Relaxed structures from a DFT study of Mg on In's site next to S on P's site in InP (F-43m)

They can include metastable forms, forms that only their symmetry keeps from distorting, and reference structures, such as a clean host or a free molecule. Many lattices were held, and may come from another functional. Learned potentials proposed many of the starting structures, and made any amorphous part.

A supercell with the defect (107 In, 1 Mg, 107 P and 1 S atoms), relaxed in r2SCAN:
216
Lattice="0 0 17.7201 0 17.7203 0 -17.7203 0 0" pbc="T T T"
In -14.769 2.947 0.002
In -8.864 2.955 0.001
In -2.952 2.971 0.004
In -17.715 5.913 -0.001
In -11.817 5.904 0
In -5.905 5.91 0.003
In -14.762 8.864 0.001
In -8.859 8.863 0.001
In -2.948 8.865 0.007
In -17.679 11.816 0.03
In -11.819 11.811 0.003
In -5.898 11.818 0.003
In -14.771 14.728 0.027
In -8.868 14.762 -0.001
In -11.819 17.713 0.007
In -5.924 17.717 0.003
P -16.242 1.466 1.498
P -10.338 1.476 1.476
P -4.43 1.476 1.464
P -13.294 4.426 1.478
P -7.382 4.428 1.475
P -1.475 4.439 1.479
P -16.243 7.387 1.478
P -10.338 7.383 1.478
P -4.429 7.384 1.477
P -13.299 10.344 1.483
P -7.38 10.341 1.478
P -1.476 10.341 1.477
P -16.294 13.341 1.503
P -10.341 13.29 1.478
P -4.416 13.287 1.501
P -13.297 16.244 1.477
P -7.392 16.242 1.479
S -1.489 16.256 1.464
In -14.8 11.848 2.925
Mg -0.029 14.795 2.925
In -8.868 0.001 2.959
In -2.995 0.039 2.995
In -11.811 2.954 2.954
In -5.911 2.956 2.958
In -0.003 2.964 2.954
In -14.768 5.91 2.953
In -8.859 5.906 2.956
In -2.954 5.914 2.958
In -17.718 8.871 2.956
In -11.819 8.866 2.953
In -5.907 8.856 2.956
In -8.865 11.816 2.955
In -2.921 11.816 2.994
In -11.824 14.766 2.954
In -5.914 14.768 2.952
In -14.771 17.693 2.993
P -13.285 1.481 4.43
P -7.38 1.473 4.43
P -1.454 1.462 4.433
P -16.241 4.429 4.432
P -10.336 4.431 4.431
P -4.427 4.427 4.43
P -13.292 7.385 4.431
P -7.384 7.381 4.432
P -1.476 7.388 4.43
P -10.341 10.34 4.431
P -4.434 10.333 4.429
P -16.245 10.351 4.427
P -13.304 13.294 4.427
P -7.382 13.289 4.431
P -1.448 13.34 4.38
P -16.294 16.217 4.379
P -10.341 16.242 4.43
P -4.416 16.219 4.433
In -14.765 2.95 5.909
In -2.95 2.946 5.902
In -8.858 2.954 5.906
In -11.815 5.91 5.906
In -5.905 5.906 5.907
In -0.001 5.909 5.904
In -14.773 8.871 5.898
In -8.863 8.863 5.904
In -2.953 8.864 5.909
In -11.827 11.821 5.899
In -5.904 11.811 5.909
In -0.026 11.845 5.875
In -2.921 14.726 5.904
In -14.8 14.795 5.872
In -8.865 14.765 5.904
In -17.679 17.69 5.904
In -11.819 17.717 5.91
In -5.898 17.717 5.902
P -16.244 1.481 7.389
P -10.337 1.477 7.383
P -4.425 1.473 7.381
P -13.29 4.432 7.383
P -7.382 4.43 7.383
P -1.475 4.426 7.378
P -16.243 7.384 7.381
P -10.337 7.385 7.383
P -4.43 7.383 7.383
P -13.293 10.339 7.381
P -7.385 10.337 7.384
P -1.471 10.343 7.377
P -16.245 13.293 7.369
P -10.341 13.289 7.38
P -4.434 13.291 7.387
P -13.299 16.237 7.376
P -7.38 16.242 7.379
P -1.476 16.244 7.379
In -14.773 11.822 8.849
In -17.718 14.764 8.849
In -14.762 -0.001 8.857
In -8.859 -0.001 8.858
In -11.815 2.955 8.861
In -5.904 2.952 8.855
In 0.001 2.957 8.862
In -14.766 5.908 8.859
In -8.861 5.906 8.859
In -2.953 5.904 8.855
In -11.817 8.863 8.857
In -5.905 8.861 8.86
In 0 8.863 8.857
In -8.863 11.816 8.858
In -2.953 11.811 8.856
In -11.819 14.767 8.854
In -5.907 14.764 8.864
In -2.948 17.714 8.856
P -13.29 1.477 10.338
P -7.382 1.477 10.337
P -1.477 1.476 10.335
P -16.242 4.431 10.339
P -10.337 4.431 10.337
P -4.43 4.429 10.336
P -13.29 7.384 10.336
P -7.384 7.384 10.336
P -1.477 7.383 10.337
P -16.243 10.339 10.336
P -10.337 10.337 10.336
P -4.43 10.337 10.338
P -13.292 13.29 10.335
P -7.384 13.289 10.339
P -1.476 13.29 10.332
P -16.243 16.242 10.333
P -10.338 16.243 10.337
P -4.429 16.244 10.336
In -17.715 0.001 11.807
In -11.817 0.001 11.816
In -14.766 2.953 11.814
In -8.863 2.954 11.814
In -2.952 2.952 11.81
In -17.718 5.906 11.814
In -11.815 5.908 11.812
In -5.907 5.909 11.811
In -14.766 8.861 11.812
In -8.861 8.861 11.814
In -2.953 8.865 11.816
In -11.815 11.814 11.81
In -5.906 11.813 11.814
In -0.001 11.816 11.811
In -14.768 14.767 11.81
In -8.859 14.765 11.814
In -2.954 14.762 11.806
In -5.905 17.717 11.81
P -16.242 1.473 13.292
P -10.338 1.477 13.291
P -4.432 1.479 13.288
P -13.29 4.429 13.29
P -7.383 4.431 13.289
P -1.479 4.428 13.292
P -16.242 7.381 13.289
P -10.337 7.383 13.289
P -4.43 7.384 13.291
P -13.29 10.337 13.289
P -7.382 10.337 13.29
P -1.475 10.342 13.294
P -16.241 13.289 13.291
P -10.336 13.289 13.289
P -4.427 13.291 13.293
P -13.294 16.242 13.294
P -7.381 16.245 13.292
P -1.475 16.242 13.281
In -2.952 17.716 14.749
In -8.864 -0.001 14.765
In -17.714 2.958 14.762
In -11.816 2.952 14.768
In -5.909 2.954 14.766
In -14.766 5.906 14.767
In -8.863 5.906 14.766
In -2.952 5.91 14.768
In -11.815 8.859 14.765
In -5.904 8.865 14.768
In 0.001 8.858 14.763
In -14.765 11.811 14.77
In -8.858 11.814 14.766
In -2.95 11.818 14.773
In -11.81 14.766 14.766
In -5.91 14.762 14.764
In -0.003 14.766 14.757
In -14.769 17.718 14.773
P -13.291 1.473 16.247
P -7.386 1.478 16.242
P -1.49 1.477 16.243
P -16.243 4.428 16.247
P -10.338 4.429 16.243
P -4.432 4.431 16.241
P -13.29 7.382 16.243
P -7.382 7.383 16.243
P -1.477 7.385 16.244
P -16.244 10.331 16.239
P -10.337 10.337 16.243
P -4.425 10.339 16.247
P -13.285 13.291 16.238
P -7.38 13.29 16.247
P -10.338 16.245 16.244
P -4.43 16.256 16.244
P -1.454 13.287 16.258
P -16.242 16.222 16.254
In -17.678 0.043 17.677
In -2.995 14.725 17.681
